First-principles data

When InZr4TiN4 (Cm) is calculated with DFT (r2SCAN), the ⟨d_NN⟩ (Ti site, 4-fold coordination) is 2.149 Å.
We ran DFT (r2SCAN) on BaAg2TiSSe3 (Cm, No. 8) and found that its ⟨d_NN⟩ (Ti site, 4-fold coordination) is 2.368 Å.
We ran DFT (r2SCAN) on TiSi4C4Sn (Cm, No. 8) and found that its ⟨d_NN⟩ (Ti site, 4-fold coordination) is 2.476 Å.